First-principles data

| formula | system | theory | remark | result |
|---|---|---|---|---|
| gas-phase reaction MoO2Br2 + HCl → MoO2BrCl + HBr | - | PBE0-D3(BJ)//ωB97X-D3(BJ) | the same calculation in ωB97M-V missed its lab check on transition metals' reaction enthalpies | ΔH_rxn at 298 K 5.7 kJ mol⁻¹ |
| gas-phase reaction SiMe2Cl2 + NH3 → SiMeCl2(NH2) + CH4 | - | r2SCAN-D4//PBE0-D3(BJ) | - | enthalpy of reaction at 298 K -59.7 kJ mol⁻¹ |
| the gas-phase protolysis NiCp2 + HI → NiCpI + CpH | - | ωB97M-V//ωB97X-D3(BJ) | this method missed its lab check on transition metals' reaction enthalpies | ΔH_rxn at 298 K -10.8 kJ mol⁻¹; ΔG_rxn (100 °C, 1 bar) -24.2 kJ mol⁻¹; ΔG_rxn (200 °C, 1 bar) -27.3 kJ mol⁻¹; ΔG_rxn (300 °C, 1 bar) -30.2 kJ mol⁻¹; ΔG_rxn (400 °C, 1 bar) -32.8 kJ mol⁻¹ |
| gas-phase reaction In(iPr-amd) + H2O → In(OH) + HiPr-amd | iPr-amd: N,N'-diisopropylacetamidinato | ωB97M-V//PBE0-D3(BJ) | not checked against measurements | enthalpy of reaction at 298 K 15.6 kJ mol⁻¹; Gibbs free energy of reaction at 298 K and 1 bar 9 kJ mol⁻¹; Gibbs free energy of reaction at 500 K and 1 bar 3 kJ mol⁻¹; Gibbs free energy of reaction at 700 K and 1 bar -4 kJ mol⁻¹ |
| the gas-phase reaction MoOCl4 + C6H5OH → MoO(OC6H5)Cl3 + HCl | second reactant: a molecular model of a phenolic hydroxyl; surface modeled: an oxidised carbon mask, or a resist | PW6B95-D3(BJ)//ωB97X-D3(BJ) | not checked against measurements | ΔH_rxn at 298 K -37.0 kJ mol⁻¹ |
| gas-phase reaction CuF → Cu + F | - | r2SCAN+rVV10//PBE0-D3(BJ) | - | enthalpy of reaction at 298 K 417.8 kJ mol⁻¹ |
| gas-phase reaction C6H5NH2 + cyclo[CH2SiH2CH2SiH2] → C6H5NHSiH2CH2SiH2CH3 | second reactant: a molecular model of a carbosilane ring of two Si; surface modeled: a low-k organosilicate | r2SCAN-D4//ωB97X-D3(BJ) | not checked against measurements | ΔH_rxn at 298 K -141.2 kJ mol⁻¹ |
| gas-phase ligand-exchange reaction TaI5 + AlH(CH3)2 → TaHI4 + Al(CH3)2I | - | PW6B95-D3(BJ)//ωB97X-D3(BJ) | not checked against measurements | ΔH_rxn at 298 K -54.5 kJ mol⁻¹ |
| the gas-phase abstraction SiH(CH3)3 + OH → SiH(CH2)(CH3)2 + H2O | - | PW6B95-D3(BJ)//ωB97X-D3(BJ) | - | ΔH_rxn at 298 K -64.9 kJ mol⁻¹ |
| gas-phase reaction SeH(vinyl) → Se + C2H4 | - | ωB97M-V//PBE0-D3(BJ) | not checked against measurements | enthalpy of reaction at 298 K 151.7 kJ mol⁻¹; Gibbs free energy of reaction at 298 K and 1 bar 119 kJ mol⁻¹; Gibbs free energy of reaction at 500 K and 1 bar 97 kJ mol⁻¹; Gibbs free energy of reaction at 700 K and 1 bar 76 kJ mol⁻¹ |
| homogeneous gas reaction IrF6 + H → IrF5 + HF (abstraction by H) | - | PBE0-D3(BJ)//ωB97X-D3(BJ) | the same calculation in ωB97M-V missed its lab check on transition metals' reaction enthalpies; a ground state's spin is unsure; strong spin-orbit coupling is left out | ΔH_rxn at 298 K -221.4 kJ mol⁻¹ |
| gas-phase reaction ZrI4 + H2O → ZrI3(OH) + HI | - | CCSD(T)//PBE0-D3(BJ) | not checked against measurements | enthalpy of reaction at 298 K 9.3 kJ mol⁻¹ |
| gas-phase reaction Al(CH3CH(CH2)CH3)2(Me-amd) → Al(CH3NC(CH2)NCH3)(CH3CH(CH2)CH3) + CH3CH(CH3)CH3 | Me-amd: N,N'-dimethylacetamidinate | ωB97M-V//PBE0-D3(BJ) | not checked against measurements | enthalpy of reaction at 298 K 132.0 kJ mol⁻¹ |
| the gas-phase reaction Ca(Me-amd)2 + H2O → Ca(OH)(Me-amd) + HMe-amd | Me-amd: N,N'-dimethylacetamidinato | r2SCAN-D4//PBE0-D3(BJ) | not checked against measurements | enthalpy of reaction at 298 K 35.0 kJ mol⁻¹ |
| the gas-phase reaction RhCl(CO)2 + H2 → RhH(CO)2 + HCl | - | ωB97M(2)//PBE0-D3(BJ) | not checked against measurements | enthalpy of reaction at 298 K 81.0 kJ mol⁻¹ |
| gas-phase reaction RhI3 → RhI2 + I | - | RPBE//PBE0-D3(BJ) | not checked against measurements; a ground state's spin is unsure | enthalpy of reaction at 298 K 158.3 kJ mol⁻¹ |
| gas-phase reaction SiHMe3 + HF → SiMe3F + H2 | - | PBE0-D3(BJ) | - | enthalpy of reaction at 298 K -131.3 kJ mol⁻¹; reaction entropy ΔS_r (298 K, 1 bar) -22 J/(mol K) |
| gas-phase ligand-exchange reaction BCl3 + SiH3N(CH3)2 → BCl2N(CH3)2 + SiH3Cl | - | PBE0-D3(BJ)//ωB97X-D3(BJ) | not checked against measurements | ΔH_rxn at 298 K -107.6 kJ mol⁻¹ |
| the gas-phase reaction Sb(NHMe)3 → SbH(NHMe)2 + HN=CH2 | - | CCSD(T)//PBE0-D3(BJ) | not checked against measurements | enthalpy of reaction at 298 K 115.8 kJ mol⁻¹ |
| gas-phase reaction WO3 → WO2 + O | - | ωB97M-V//PBE0-D3(BJ) | not checked against measurements; spin-contaminated | enthalpy of reaction at 298 K 574.9 kJ mol⁻¹ |
| gas-phase reaction AlH2(OtBu) → AlH + tBuOH | - | r2SCAN-D4//PBE0-D3(BJ) | not checked against measurements | enthalpy of reaction at 298 K 273.1 kJ mol⁻¹ |
| gas-phase reaction between AlF3 and CH3 yielding AlF2 and CH3F by abstraction | - | PW6B95-D3(BJ)//ωB97X-D3(BJ) | - | ΔH_rxn at 298 K 168.3 kJ mol⁻¹ |
| gas-phase reaction AlHMe2 + NH3 → AlHMe(NH2) + CH4 | - | ωB97M-V//PBE0-D3(BJ) | not checked against measurements | enthalpy of reaction at 298 K -101.2 kJ mol⁻¹; Gibbs free energy of reaction at 298 K and 1 bar -96 kJ mol⁻¹; Gibbs free energy of reaction at 500 K and 1 bar -94 kJ mol⁻¹; Gibbs free energy of reaction at 700 K and 1 bar -91 kJ mol⁻¹ |
| the gas-phase reaction GaCl2(NHEt) → GaHCl2 + HN=CHMe | - | r2SCAN-D4//PBE0-D3(BJ) | not checked against measurements | enthalpy of reaction at 298 K 126.1 kJ mol⁻¹ |